Computed values

crystal	symmetry	functional	result
C4 Sc3 Tc1	Immm, no. 71	DFT (r2SCAN)	modulus of rigidity 129 GPa; Young's modulus E 317 GPa
Bi4SiTe7	P-3m1	hybrid DFT (HSE06)	calculated min. direct gap 0.92 eV
TaCuSi	P4/nmm	DFT (r2SCAN)	net magnetic moment μ 0.0 Bohr magnetons per atom
Ag8 Ba1	I4/m, no. 87	DFT (r2SCAN)	calculated band gap Eg 0.0 eV
Al1 B4 Mn2	Immm, no. 71	DFT (r2SCAN)	volume 8 Å^3/atom
Ba1 Ga2 La2 O8 Pb1	P2/m, no. 10	DFT (r2SCAN)	volume 14 Å^3/atom
beta-Al2TiO5	Cmcm	hybrid DFT (HSE06)	volume 10 Å^3/atom
Ag2 Cd1 Hg2 Te4	I-42m, no. 121	r2SCAN+rVV10	volume 29 Å^3/atom
C2 Na1 Si1	F-43m, no. 216	HSE06, on the structure from r2SCAN	ε∞ (HSE06) 4.52
I1 N1 Se1 Sn1 Th1	P4/nmm, no. 129	hybrid DFT (HSE06)	calculated band gap Eg 1.2 eV
Ba1 K1 O6 Ta1 Ti1	R3m, no. 160	DFT (r2SCAN)	modulus of rigidity 51 GPa; Young's modulus E 135 GPa
Se8 Ta5	P6_3/mmc, no. 194	r2SCAN+rVV10	modulus of rigidity 62 GPa; Young's modulus E 152 GPa